Simulation summary

* Cl/Si0.5Ge0.5(100)-(2×1) with two Cl per dimer, one on each atom, N atom (in C8H24HfN4; bonded to 2 C and Hf; one of 3 alike) of reacted Hf(NMe2)4 (turned into C8H24ClHfN4 (with Cl from the slab, on Si)), coverage 0.82 per nm²: r2SCAN ΔSCF on r2SCAN+rVV10 geometries (remark: not checked against measurements; one random arrangement of the alloy; other products may be lower) N 1s BE shift from N attached to 2 C and one Hf in TDMAHf vapor -0.21 eV, initial-state contribution to the N 1s core-level shift relative to N bonded to 2 C and Hf in gas-phase Hf(NMe2)4 0.94 eV, core-hole screening contribution to the N 1s core-level shift with respect to N bound to 2 C and Hf in gas-phase TDMAH -1.15 eV
* bare Ir(111), N atom (in NH; bonded to H, and to 3 Ir of the surface) of the adsorbed product of the step NH2* → NH* + H* (earlier: NH2 is adsorbed alone), coverage 0.98 per nm²: PBEsol ΔSCF on r2SCAN+rVV10 geometries (remark: not checked against measurements; the product may have lower forms) shift in N 1s core ionisation energy (binding energy plus adsorbate-free surface work function) relative to nitrogen attached to 3 H in NH3 gas -1.47 eV
* Si4O5N2 on (001) silicon, N atom (bonded to 3 Si at 1.74 to 1.82 Å; 3.5 Å from the defect's centre; 1.9 Å into the amorphous Si4O5N2 from the interface) at a Si dangling bond (backed by three Si, a centre of the Pb family) with P in place of the Si (charge 0; 0.9 Å into the Si from the interface) in a stack: PBEsol ΔSCF on HSE06 geometries (remark: atoms' shifts narrowly missed their lab check; one small model of the interface) ΔBE (N 1s, same atom, with defect minus without) 0.08 eV, initial-state part of the defect-induced N 1s BE shift (same atom, with vs. without the defect) 0.08 eV, ΔEB^final(N 1s), screening term only, vs. the same atom without the defect 0.00 eV
* Si3N4 on (001) silicon, N atom (bonded to 1 H at 1.03 Å and 3 Si at 1.79 to 2.00 Å; bonded to the added H; 0.2 Å into the amorphous Si3N4 from the interface) at interstitial H (charge +1; 0.4 Å into the Si from the interface) in a stack: HSE06 ΔSCF (remark: atoms' shifts narrowly missed their lab check; one small model of the interface) ΔBE (N 1s, same atom, with defect minus without) 2.32 eV
* surface-fluorinated monoclinic HfO2(001) bearing 7.6 bridging fluorine atoms per square nanometer, N atom (bonded to N, and to Hf of the surface) of intact adsorbed N2, coverage 0.95 per nm²: r2SCAN ΔSCF on r2SCAN+rVV10 geometries (remark: not checked against measurements; one of several forms of this termination; the surface is metastable, as it has a lower form; less sure, as electrons probably drifted into a level that the hole pulls down) N 1s core-level shift (CLS) from N bonded to N in the free N2 molecule -0.86 eV, final-state effect on the nitrogen 1s core-level shift from nitrogen bonded to another N atom in an isolated N2 molecule -2.33 eV
* Ge(100)-(2×1), with one OH and one H on each dimer, and every OH on the same side of the row, N atom (in C11H24HfN3; bonded to 2 C and Hf; accepting an H bond from O; one of 2 alike) of reacted HfCp(NMe2)3 (turned into C11H24HfN3 (with H from the slab, on O)), coverage 0.78 per nm²: HSE06 ΔSCF on r2SCAN+rVV10 geometries (remark: not checked against measurements; other products may be lower) core-level N 1s binding-energy shift relative to N bonded to 2 C and Hf in gaseous HfCp(NMe2)3, a mean over 3 such atoms -1.02 eV
* pristine surface of amorphous Al2O3, N atom (bonded to 3 H, and to Al of the surface) of intact adsorbed NH3, coverage 0.90 per nm²: PBEsol ΔSCF on r2SCAN+rVV10 geometries (remark: not checked against measurements; one small patch, and a learned potential made the glass) N 1s CLS relative to N coordinated to 3 H in an isolated NH3 molecule 2.07 eV
* hydroxylated (-111) face of monoclinic-phase ZrO2 bearing 4.5 bridging OH groups per square nanometer, N atom (in C2H6NZr; bonded to 2 C and Zr) of the adsorbed product of the step O-H* + (O)2Zr(NMe2)2* → (O)3Zr(NMe2)* + HNMe2 (earlier: Zr(NMe2)4 binds at O-H and loses NMe2 as HNMe2, then the grafted group loses NMe2 as HNMe2 to another O-H), coverage 0.75 per nm²: PBEsol ΔSCF on r2SCAN+rVV10 geometries (remark: not checked against measurements; the product may have lower forms) N 1s binding energy shift with respect to N bound to 2 C and one Zr in gas-phase TDMAZr -0.87 eV